DFT (r2SCAN) predicts that B lattice diffusion in bcc W (remark: this method missed its lab check) has a ΔE_sub of B relative to the most stable B state there of 0.60 eV and an E(B_i) − E(most stable B state there) of 0.00 eV.
RPBE predicts that B GB diffusion in bcc Mo (along the Σ3(112)[11̄0] STGB) (remark: the same calculation in r2SCAN missed its lab check) has a ΔE_sub of B relative to the most stable B state there of 1.10 eV and an E(B_i) − E(most stable B state there) of 0.00 eV.